First-principles data

| Formula | Space group | Case | Functional | Remark | Result |
|---|---|---|---|---|---|
| beta-silicon nitride | P6<sub>3</sub>/m, #176 | silicon-on-nitrogen antisite, charge 0, spin 1/2, on the N site with 3 Si at a mean 1.73 Å, about C3h symmetry, nucleus: N with 3 Si at 1.71 to 1.74 Å, 3.04 Å from the atom with the most spin, mean of 6 alike | HSE06 | this charge is never the stable one | ¹⁴N isotropic hyperfine coupling constant 5.05 MHz; nitrogen-14 anisotropic hyperfine parameter (A∥ − a)/2 0.78 MHz; C<sub>Q</sub>(¹⁴N) -2.16 MHz; EFG asymmetry parameter η 0.33; integrated spin magnetization in the atom's Voronoi volume 0.016 electrons; N<sub>s</sub>↑ − N<sub>s</sub>↓ in the atom's PAW sphere 0.002 electrons |
| Si2N2O | Cmc21 | N on O's site next to interstitial H, charge -1, spin 1/2, about Cs symmetry, nucleus: N with 3 Si at 1.70 to 1.77 Å, 1.77 Å from the atom with the most spin, mean of 2 alike | PBEsol on HSE06 geometries | this charge is never the stable one | ¹⁴N isotropic hyperfine coupling constant 23.0 MHz; nitrogen-14 anisotropic hyperfine parameter (A∥ − a)/2 1.05 MHz; C<sub>Q</sub>(¹⁴N) -2.13 MHz; integrated spin magnetization in the atom's Voronoi volume 0.048 electrons |
| gallium nitride (GaN) | - | native nitrogen interstitial, charge +1, spin 1, about Cs symmetry, nucleus: N with 1 N at 1.26 Å and 2 Ga at 1.96 Å, part of the defect and with the most spin, mean of 2 alike | PBEsol on HSE06 geometries | - | ¹⁴N isotropic hyperfine coupling constant 6.96 MHz; nitrogen-14 anisotropic hyperfine parameter (A∥ − a)/2 10.8 MHz; C<sub>Q</sub>(¹⁴N) 0.64 MHz; integrated spin magnetization in the atom's Voronoi volume 0.743 electrons |